ScNi₂Cu₄ (I4/mmm, #139) by rMS-RPBEl -> density of states within about 0.2 eV of the Fermi level 0.541 states/eV per atom
Mn6Co5Ge (Cmmm) by r²SCAN -> formation energy -0.2 eV/atom
MgHgZnS₃ (P3m1, #156), neutral Znᵢ defect, relative to the pure elements, supercell of 48 atoms by GGA-PBEsol -> formation energy 1.2 eV
Zn₂ZrGe₂ (Cmcm, #63) by SG4 (remark: doubtful: it includes the strain energy of another functional's geometry) -> formation energy -0.4 eV/atom
NaAsS₂ (Cc, #9), neutral As_Na defect, relative to the pure elements, supercell of 32 atoms by GGA-PBEsol -> formation energy 3.0 eV
Cs₂KIrF₆(110) slab (Fm3̄m, #225), d_slab = 9.6 Å by optPBE-vdW -> ionization potential 3.9 eV
SnGe₅Si₈ (Cm, #8), neutral Va_Ge defect (next to 1 Ge, 1 Si and 2 Sn), relative to the pure elements, supercell of 42 atoms by GGA-PBEsol -> formation energy 1.6 eV
Ti₃WRu₄(112̄0) slab (R3̄m, #166), d_slab = 10.8 Å by HSE (remark: doubtful: it includes the strain energy of another functional's geometry) -> surface energy 2.4 J/m2
Mg4HfAg5 (P4/mmm), (110) surface, 9.0 Å film by HISS (remark: doubtful: it includes the strain energy of another functional's geometry) -> surface energy 1.1 J/m2
TiHf₂S₆ (P3̄1m, #162), two-dimensional structure, 2L by r²SCAN -> electron affinity 5.5 eV
CoPdNi (C2/m, #12) by r²SCAN -> shortest distance between two atoms 2.287 Å
BaMg₂O₃ (Immm, #71), Br_O defect (6-fold site), 6.67% Br-doped by MS1 -> calculated widest gap near the Fermi level 3.713 eV, calculated gap between filled and empty levels 0.000 eV
PtPdSi₂ (P2₁/m, #11) by GGA-PBEsol -> lowest optical phonon at the zone centre (negative if imaginary) 65.73 cm⁻¹
HgZnSeTe(100) slab (Pmn2₁, #31), d_slab = 4.3 Å by r2SCAN+SOC -> calculated band gap 2.0 eV
MgPdAuZn₅ (C2/m, #12) by r2SCAN+SOC (remark: doubtful: it includes the strain energy of another functional's geometry) -> energy of mixing from MgPd2Zn5 and MgAu2Zn5 in the Immm structure 6.463 meV/atom
Ra₂CaSeO₆ (Fm3̄m, #225) by PET-MAD-S 1.6 (machine-learned potential) -> lowest optical phonon at the zone centre (negative if imaginary) 102.6 cm⁻¹